Simulation summary

crystal & space group & system & functional & remark & result & lab value \\
\hline
AlCr$_{3}$ZnMnSe$_{8}$ & No. 160 & - & HSE12 & - & maximum local spin moment 4.493 μ_B & - \\
Ag$_{8}$Au$_{3}$ & No. 12 & (100) surface plane, 4.4 Å thick film & r2SCAN+SOC & - & WF 4.46 eV & - \\
kawazulite (Bi$_{2}$Te$_{2}$Se) & - & iodine dopant on a tellurium site (I$_{\mathrm{Te}}$), substituted fraction x = 1/14 & SCAN+rVV10 & doubtful: it includes the strain energy of another functional's geometry & substitutional energy -0.03 eV & - \\
tantalum phosphide & No. 109 & (100) surface plane, 9.9 Å thick film & r2SCAN & - & γ$_{surf}$ 2.91 J m⁻² & - \\
AlIn$_{2}$As$_{2}$Sb & No. 8 & - & TASK & - & average electron effective mass 0.08 m0 & - \\
AgPdO$_{2}$ & No. 12 & neutral vacant oxygen site (Va$_{\mathrm{O}}$) (3-fold site), supercell size: 24 atoms, reference: pure elements & PBEsol & - & ΔE$_{f}$ 2.02 eV & - \\
B8 aluminum phosphide & - & - & r2SCAN & - & DOS near E$_{F}$ (about ±0.4 eV) 0.146 states/eV per atom & - \\
HfZrZn2 & P4/mmm & neutral C interstitial, 32-atom cell & HSE06 & - & calculated gap between the highest occupied and lowest unoccupied levels 0.000 eV & - \\
GaInB$_{2}$As$_{4}$ & No. 1 & silicon dopant on a gallium site (Si$_{\mathrm{Ga}}$), substituted fraction x = 1/4 & r2SCAN & - & a-axis length 3.703 angstrom; unit-cell edge length b 6.406 angstrom; c-axis lattice parameter 6.754 angstrom; ⟨d⟩ from the doped site to its 4 NNs 2.428 angstrom; change in average atomic volume -0.253 % & - \\
Fe$_{13}$Ge$_{3}$ & No. 221 & beryllium dopant on an iron site (Be$_{\mathrm{Fe}}$) (site 1 of 4), substituted fraction x = 1/26 & LDA & - & DOS near E$_{F}$ (about ±0.4 eV) 1.025 states/eV per atom; spin polarisation of the electronic states near the Fermi level -22.84 %; total spin magnetic moment of the cell 49.9 μ_B; maximum local spin moment 2.477 μ_B & - \\
AgCu3 & P4/mmm & - & HSE06 & - & DOS near E$_{F}$ (about ±0.4 eV) 0.230 states/eV per atom & - \\
CrMnYSi$_{2}$ & No. 119 & neutral carbon interstitial (C$_{\mathrm{i}}$), simulation box of 25 atoms & PBEsol & - & DOS near E$_{F}$ (about ±0.4 eV) 0.800 states/eV per atom; spin polarisation of the electronic states near the Fermi level 4.26 %; total spin magnetic moment of the cell 4.606 μ_B; maximum local spin moment 2.011 μ_B & - \\
IrNb & - & film with its surfaces parallel to the (101) planes, t ≈ 9 Å, outermost Nb atoms replaced with Ta & PBEsol+DMFT & - & largest long-lived d-shell local moment in the paramagnetic state 0.080 μ_B; maximum short-time (τ = 0) d-shell moment 1.708 μ_B; QP mass enhancement 1.029 & - \\
NiHf$_{6}$Si$_{2}$ & No. 189 & germanium dopant on a silicon site (Ge$_{\mathrm{Si}}$), substituted fraction x = 1/6 & PBEsol & - & substitutional energy 0.09 eV & - \\
ruthenium diselenide & No. 12 & tantalum dopant on a ruthenium site (Ta$_{\mathrm{Ru}}$), substituted fraction x = 1/12 & HSE06+D3(BJ) & - & calculated maximum gap around the Fermi energy 0.433 eV; calculated gap between the highest occupied and lowest unoccupied levels 0.000 eV & undoped RuSe2 (Pa-3): optical gap = 1.0 eV (298 K) \\
AuCsTe & No. 51 & (001) surface plane, 14.5 Å thick film & HSE03+SOC & - & calculated VBM–CBM gap 1.62 eV & - \\
Cu4Al & P21/m & (100) surface, 8.4 Å film & EAM (force field) & - & γ$_{surf}$ 1.48 J m⁻² & - \\
Ge3C2 & Imm2 & - & LDA & - & DOS near E$_{F}$ (about ±0.2 eV) 0.061 states/eV per atom & - \\
Al$_{7}$AgCa$_{2}$ & No. 115 & copper dopant on a silver site (Cu$_{\mathrm{Ag}}$), substituted fraction x = 1/4 & r2SCAN+SOC & - & DOS near E$_{F}$ (about ±0.4 eV) 0.235 states/eV per atom & - \\
Co$_{5}$V$_{4}$Sb$_{5}$ & No. 82 & hafnium dopant on a vanadium site (Hf$_{\mathrm{V}}$), substituted fraction x = 1/8 & r2SCAN & - & substitutional energy -0.28 eV & - \\
ZrHfAsP & No. 160 & (11$\bar{2}$0) surface plane, 5.5 Å thick film & N12 & - & calculated VBM–CBM gap 0.00 eV & - \\
ordered In$_{0.625}$Al$_{0.375}$As & No. 8 & iron dopant on an aluminum site (Fe$_{\mathrm{Al}}$) (site 2 of 3), substituted fraction x = 1/6 & r2SCAN & - & total spin magnetic moment of the cell 5 μ_B; maximum local spin moment 3.659 μ_B & - \\
thallium hexafluorogermanate & No. 225 & chlorine dopant on a fluorine site (Cl$_{\mathrm{F}}$), substituted fraction x = 1/24 & PBEsol & - & substitutional energy 2.04 eV & - \\
AgW$_{6}$ & No. 12 & - & HSE06 & - & DOS near E$_{F}$ (about ±0.2 eV) 0.377 states/eV per atom & - \\